First-principles data

With ωB97M-V//r²SCAN+rVV10, we obtain for the etch step (*O)2SiF2 + HF(g) + NH3(g) → (*O)SiF3 + *OH + NH3(g) (HF breaking the Si-O back bond, with NH3 as the proton's relay; once the site has reacted with 1 HF) on amorphous SiO2 with 4.1 OH per nm² (at a site where one Si atom starts bonded to F at 1.57, F at 1.58, O at 1.59, O at 1.61 Å, 1.45 nm² cell) (remark: r2SCAN+rVV10 missed its lab check on barriers; a higher saddle may lie on the way; one patch of a glass that a learned potential made; one site of one small amorphous model; the surface is metastable, as it has a lower form) an energy barrier from the adsorbed state of 0.58 eV, an ETS − E_separated reactants of -1.06 eV, a reverse activation barrier relative to an intermediate of 0.54 eV and an effective activation energy Ea,eff (largest uphill climb from any state to a later one, desorption included) of 1.04 eV.

Calculations on the reaction PH3(g) → PH2* + H* (dissociative adsorption) at two neighbouring top atoms (bare Si and bare Si) on otherwise H-terminated Si(111) (slab model with a 1.15 nm² lateral cell) with HSE06-D3(BJ)//r²SCAN+rVV10 (remark: r2SCAN+rVV10 missed its lab check on barriers) yield an energy barrier measured from the adsorbed state of 0.12 eV, an ETS − E(separated reactants) of -1.08 eV and a reverse barrier height Eb,rev of 1.64 eV.